First-principles data

compound & system & theory & remark & initial-state Zn 1s core-level shift (CLS) from the mean Zn binding energy in the defect-free film [eV] & Zn 1s binding energy shift in the initial-state approximation, relative to the same atom without the defect [eV] \\
\hline
amorphous InGaZnO4 & Zn atom (bonded to 4 O; 3.46 Å from the defect) at an O vacancy holding one H (charge +1; as H on metal; the missing O was bonded to 1 Ga and 2 Zn; nearest metals Zn at 1.8 Å, Zn at 2.6 Å, Ga at 3.5 Å, Zn at 3.6 Å and Zn at 3.6 Å) & r²SCAN & not checked against measurements; a learned potential made the glass; includes a lasting rearrangement of the glass; without the cell's charged background, about 0.2 eV higher per unit of positive charge; with the core hole its sign may differ & 0.07 & -0.20 \\
amorphous In-Ga-Zn oxide (In:Ga:Zn = 1:3:6) & Zn atom (bonded to 3 O; to 4 O without the defect; 1.77 Å from the defect) at an O vacancy (charge 0; the missing O was bonded to 2 In, 1 Ga and 1 Zn; nearest metals Zn at 1.8 Å, In at 1.8 Å, Ga at 2.3 Å, In at 2.6 Å and Zn at 3.3 Å) & r²SCAN & not checked against measurements; a learned potential made the glass; it may ionize in a larger cell; with the core hole its sign may differ & 0.40 & 0.70 \\
a-In–Ga–Zn–O with cation ratio In:Ga:Zn = 1:3:2 & Zn atom (bonded to 4 O; 3.93 Å from the defect) at an O vacancy holding one H (charge +1; as H on metal; the missing O was bonded to 3 Ga and 1 Zn; nearest metals Ga at 1.8 Å, Ga at 2.2 Å, Ga at 2.3 Å, Zn at 2.3 Å and Ga at 2.9 Å) & r²SCAN & not checked against measurements; a learned potential made the glass; without the cell's charged background, about 0.2 eV higher per unit of positive charge; with the core hole its sign may differ & 0.22 & 0.19 \\
In-Zn-O in the amorphous phase (In:Zn at. ratio 1:3) & Zn atom (bonded to 4 O; 3.12 Å from the defect) at an O vacancy holding one H (charge -1; as H on metal; the missing O was bonded to 1 In and 3 Zn; nearest metals Zn at 2.0 Å, Zn at 2.1 Å, Zn at 2.4 Å, In at 2.5 Å and Zn at 3.1 Å) & r²SCAN & not checked against measurements; a learned potential made the glass; it may ionize in a larger cell; metals trap two of the electrons, and in HSE06 such forms are almost never as stable as charge +1; includes a lasting rearrangement of the glass; without the cell's charged background, about 0.2 eV higher per unit of positive charge; with the core hole its sign may differ & 0.48 & 0.07 \\
a-In–Ga–Zn–O with cation ratio In:Ga:Zn = 5:1:6 & Zn atom (bonded to 5 O; to 4 O without the defect; 3.63 Å from the defect) at an O vacancy (charge 0; the missing O was bonded to 1 In and 3 Zn; nearest metals In at 1.5 Å, Zn at 1.5 Å, Zn at 2.4 Å, Zn at 2.9 Å and In at 3.5 Å) & r²SCAN & not checked against measurements; a learned potential made the glass; it may ionize in a larger cell; with the core hole its sign may differ & -0.05 & -0.05 \\
a-In–Ga–Zn–O with cation ratio In:Ga:Zn = 3:1:2 & Zn atom (bonded to 4 O; 2.24 Å from the defect) at interstitial H (charge +1; as a hydroxyl; nearest metals Zn at 2.2 Å, Ga at 2.5 Å, Ga at 2.8 Å, Zn at 2.8 Å and In at 3.0 Å) & r²SCAN & not checked against measurements; a learned potential made the glass; without the cell's charged background, about 0.2 eV higher per unit of positive charge; with the core hole its sign may differ & 0.23 & 0.08 \\
In-Zn-O in the amorphous phase (In:Zn at. ratio 1:5) & Zn atom (with a share of the trapped electrons; neighbours O at 1.94, 1.98 and 2.06 Å; nearest metal In at 2.85 Å; 4.37 Å from the defect) at interstitial H (charge -1; as a hydroxyl; nearest metals Zn at 2.3 Å, Zn at 2.4 Å, Zn at 2.4 Å, Zn at 2.5 Å and In at 2.8 Å) & r²SCAN & not checked against measurements; a learned potential made the glass; it may ionize in a larger cell; metals trap two of the electrons, and in HSE06 such forms are almost never as stable as charge +1; without the cell's charged background, about 0.2 eV higher per unit of positive charge; with the core hole its sign may differ & 0.57 & 0.40 \\
amorphous In-Ga-Zn oxide (In:Ga:Zn = 1:1:2) & Zn atom (bonded to 4 O; 3.58 Å from the defect) at an O vacancy holding one H (charge +1; as H on metal; the missing O was bonded to 1 In, 1 Ga and 2 Zn; nearest metals Zn at 1.6 Å, In at 2.0 Å, Ga at 2.5 Å, Zn at 3.1 Å and Zn at 3.3 Å) & r²SCAN & not checked against measurements; a learned potential made the glass; includes a lasting rearrangement of the glass; without the cell's charged background, about 0.2 eV higher per unit of positive charge; with the core hole its sign may differ & -0.28 & 0.25 \\
a-In–Ga–Zn–O with cation ratio In:Ga:Zn = 5:1:3 & Zn atom (bonded to 5 O; to 4 O without the defect; 2.87 Å from the defect) at an O vacancy holding one H (charge -1; as H on metal; the missing O was bonded to 1 Ga and 2 Zn; nearest metals In at 1.6 Å, In at 1.8 Å, Zn at 1.9 Å, Zn at 3.5 Å and In at 3.6 Å) & r²SCAN & not checked against measurements; a learned potential made the glass; it may ionize in a larger cell; metals trap two of the electrons, and in HSE06 such forms are almost never as stable as charge +1; without the cell's charged background, about 0.2 eV higher per unit of positive charge; with the core hole its sign may differ & -0.43 & -0.41 \\
a-In–Ga–Zn–O with cation ratio In:Ga:Zn = 1:1:4 & Zn atom (bonded to 4 O; 3.91 Å from the defect) at an O vacancy (charge +2; the missing O was bonded to 1 In and 3 Zn; nearest metals Zn at 2.0 Å, Zn at 2.3 Å, In at 2.4 Å, Zn at 2.6 Å and Zn at 3.3 Å) & r²SCAN & not checked against measurements; a learned potential made the glass; without the cell's charged background, about 0.2 eV higher per unit of positive charge; with the core hole its sign may differ & 0.28 & 0.13 \\
a-In–Ga–Zn–O with cation ratio In:Ga:Zn = 2:1:1 & Zn atom (bonded to 4 O; 3.65 Å from the defect) at interstitial H (charge +1; as a hydroxyl; nearest metals Zn at 2.5 Å, In at 2.7 Å, In at 2.8 Å, In at 3.2 Å and In at 3.2 Å) & r²SCAN & not checked against measurements; a learned potential made the glass; without the cell's charged background, about 0.2 eV higher per unit of positive charge; with the core hole its sign may differ & 0.08 & 0.28 \\